Calculated properties

With the relaxation of a second structure type (r2SCAN), we obtain for NaCaSb in Pnma a ΔE$_g$ (DFT, original → ZrBeSi-type structure) of -1.1 eV and a ΔV/V$_0$ (original phase → ZrBeSi-type) of -2.7 %.